First-principles data

Task: estimate the LAK on r²SCAN geometries result for SnO2:F (P42/mnm, 3.12% of the O sublattice, [F] = 1.7×10²¹ cm⁻³) (periodic neutral impurities, r2SCAN lattice of the undoped host, spin-orbit coupling neglected) (remark: the same calculation in HSE06 missed its lab check).
Answer: rise of the absorption edge (undoped host with as many electrons in rigid bands) 1.776 eV, optical effective mass (undoped host with as many electrons in rigid bands) 0.454 m_e and unscreened plasma energy (undoped host with as many electrons in rigid bands) 2.29 eV

Q: What does r²SCAN+rVV10//rev-vdW-DF2 give for the reaction TiCl4(g) + 3 SiH3N(CH3)2(g) → TiSi(s) + 3 HN(CH3)2(g) + 2 SiCl2(g) + 3 H2(g) (remark: this method missed its lab check, putting depositions too far uphill)?
A: The electronic reaction energy is 4.16 eV, the reaction free energy with each gas at 1 bar (200 °C) is 1.75 eV, the reaction free energy with each gas at 1 bar (300 °C) is 1.25 eV and the reaction free energy with each gas at 1 bar (400 °C) is 0.76 eV.